RPBE predicts that Zn-doped Σ19 (116)[1-10] symmetric tilt grain boundary in bcc Mo (one solute atom per 0.61 nm²) (remark: only its sign in r2SCAN was checked against measurements) has a change in ideal work of separation per segregant atom, Rice-Wang thermodynamic model, segregant remaining at its as-fractured site (negative if embrittling) of -0.88 eV.